formula & system & theory & remark & result \\
\hline
interstitial H near the interfaces of the HfO$_{2}$/SiO$_{2}$/Si(001) structure & depth 0.2 Å in a-SiO$_{2}$ from interface 1, top Si(001) face/SiO$_{2}$, binds to 2 Si in charge state +1 and to 1 Si in charge state -1 & HSE06 & one site in one model & net spin moment, q = 0 1 Bohr magnetons; nearest-neighbour distance of the H atom (H–Si), q = 0 1.484 Å; IAO charge on the hydrogen atom (q = 0) -0.11 e; Hirshfeld spin population of the most spin-polarized atom, Si, charge state 0 0.45 Bohr magnetons \\
amorphous HfO$_{2}$ with 6.7×10¹⁴ OH/cm² & inhibitor layer of (tert-butyl)(dimethylamino)dimethylsilane (bound by SiMe2(tBu)(NMe2) + H* → SiC6H15* + C2H7N), simulation cell cross-section 1.19 nm² & rev-vdW-DF2//r2SCAN+rVV10 & r2SCAN+rVV10 missed its lab check on layers' densities and losses; one patch of a glass that a learned potential made; this layer may not form & coverage at saturation, defined by site exhaustion or by further molecules gaining over 0.5 eV less than the first 1.7 molecules per nm² \\
hydrogen substituting for oxygen (H_O) in amorphous InGaZnO$_{4}$ generated with a cooling rate of 3 K/ps & total charge -1, r(Ga–H) = 1.56 Å, r(H···O) = 2.66 Å to the nearest O & r²SCAN & a learned potential made the glass; this method's wavenumbers just missed their lab check & maximum harmonic vibrational wavenumber of H 1931 cm-1; Bader atomic charge of H -0.45 e \\
gas-phase abstraction pathway from SiH(CH$_{3}$)$_{3}$ + O to SiH(CH$_{2}$)(CH$_{3}$)$_{2}$ + OH & - & transition-state theory with Eckart tunneling on CCSD(T)//ωB97X-D3(BJ) & this method's rates of abstraction were about tenfold off measurements & log₁₀[k$_{∞}$(100 °C)/(cm³ molec⁻¹ s⁻¹)] -15.6; log₁₀[k$_{∞}$(200 °C)/(cm³ molec⁻¹ s⁻¹)] -14.9; log₁₀[k$_{∞}$(300 °C)/(cm³ molec⁻¹ s⁻¹)] -14.3; log₁₀[k$_{∞}$(400 °C)/(cm³ molec⁻¹ s⁻¹)] -13.9 \\
free-standing (011) slab of antipolar orthorhombic (Pbca) ZrO$_{2}$ with 8 cation layers & pristine surface, indexed using lattice parameters 10.1, 5.3 and 5.1 Å & r2SCAN+rVV10 & not checked against measurements & surface energy σ (mean of both faces) 2.0 J/m^2; energy difference E − E$_{m}$ (m: bulk monoclinic P21/c phase) 581.9 meV per cation; E$_{rel}$ of the parent crystal (reference: bulk monoclinic P21/c) 21.0 meV per cation; magnitude of the vacuum potential step across the slab 0.01 eV \\
free-standing (011) slab of monoclinic (P21/c) Hf$_{0.5}$Zr$_{0.5}$O$_{2}$ with 7 cation layers & plane-by-plane Hf/Zr ordering, uncovered surfaces & r2SCAN+rVV10 & not checked against measurements & bond length averaged over cation layer 7 counting inward from the surface with the higher vacuum level E$_{vac}$ 2.070 Å \\
Mo(110) (clean surface) & N atom (bonded to 2 C and Ta; one of 2 alike) of intact adsorbed Ta(NMe2)5, 0.89 nm⁻² coverage & RPBE ΔSCF on r2SCAN+rVV10 geometries & not checked against measurements; partly dissociated, with a bond stretched by over 18%; at best metastable, as a reacted form is lower; the hole is probably overscreened in this small cell; a charge-transfer final state, so the main line may lie higher & core-level N 1s binding-energy shift (relative to N bonded to 2 C and Ta in gaseous Ta(NMe2)5, 1.45, 1.45 and 1.98 Å from its heavy neighbours, after adding the adsorbate-free surface's work function) -0.81 eV \\
amorphous In-Ga oxide (In:Ga = 2:1) & In atom (bonded to 5 O at 2.06 to 2.26 Å), defect-free, quenched sample 2 & r2SCAN with semicore states & such values missed their lab check, which had only other elements; a learned potential made the glass; the sign means little, as η is near 1 & C_Q (e²qQ/h) of ¹¹⁵In 317 MHz \\
complex of one oxygen vacancy and 2 hydrogen atoms near the a-Al$_{2}$O$_{3}$/a-InGaZnO$_{4}$ interface & a-InGaZnO$_{4}$ side of interface 1, d = 2.4 Å & HISS & one site in one model; shallow levels aren't counted; the passivant doesn't stay bonded at the defect; a nearby site is lower; a lower state of another sort isn't counted; includes a wider rearrangement of the stack & energetically favored charge state with the Fermi level at the top of the valence band of amorphous InGaZnO$_{4}$ 4 e; q at E$_{F}$ = E$_{CBM}$ of amorphous InGaZnO$_{4}$ 2 e \\
reaction Cu(P(CH3)3)(acac)* → Cu(P(CH3)3)* + acac* on Cu(111) & acac: acetylacetonate & harmonic transition-state theory on RPBE//rev-vdW-DF2 & - & log10 of the reverse rate constant in s⁻¹ at 300 °C, per site at unit coverages 9.9; log10 of the reactive sticking coefficient at 300 °C -11.1 \\
adlayer of NO on the Si-terminated (111) surface of NiSi$_{2}$ & cell cross-section 1.15 nm^2 & r2SCAN+rVV10//rev-vdW-DF2 & not checked against measurements; the surface itself rearranges; may be too high, as it was run without spin & average binding energy per adsorbate at 0.9 per nm², with negative meaning bound -1.42 eV; average binding energy per adsorbate at 10.4 per nm², with negative meaning bound -2.01 eV \\
wurtzite GaN co-doped with Mg (16.7% of cation sites) and Zr (16.7% of cation sites) & cell and ions relaxed to zero stress, single Ga$_{32}$Mg$_{8}$Zr$_{8}$N$_{48}$ SQS cell & HSE06 on r2SCAN+rVV10 geometries & this method missed its lab check & computed band gap (counting any defect levels) 2.9 eV \\